| formula | system | theory | remark | energy of formation from CH$_4$(g), H$_2$O(g) and H$_2$(g) [eV] |
|---|---|---|---|---|
| HCO adsorbed on Mo(110) precovered with 1.1 PhMe per nm² | surface cell area 1.75 nm² | rev-vdW-DF2 | this method missed its lab check on clean surfaces | 0.18 |